{"compound": "(100)-oriented Hg4MgSeTe4 surface", "space_group": "Imm2, No. 44", "system": "9.1-Å-thick slab", "method": "MGGAC", "IP [eV]": 5.60}
{"compound": "(100)-oriented HfBa2S2Se2 surface", "space_group": "I4/mmm, No. 139", "system": "9.8-Å-thick slab", "method": "HSE06", "IP [eV]": 5.01}